Calculated properties

With mBEEF, we obtain for Al2NiNd [Cmcm] a net magnetic moment of 0.92 μB per atom.